Simulation summary

formula & theory & remark & 0 K thermochemical limit for the reaction [eV] \\
\hline
MoCl⁺ + F + 2e⁻ channel in electron ionization of gaseous MoFCl & B2GP-PLYP-D3(BJ)//ωB97X-D3(BJ) & not checked against measurements & 13.13 \\
IrClBr⁻ + Cl dissociation channel of electron attachment to an isolated IrCl2Br molecule & CCSD(T)//ωB97X-D3(BJ) & not checked against measurements & -0.64 \\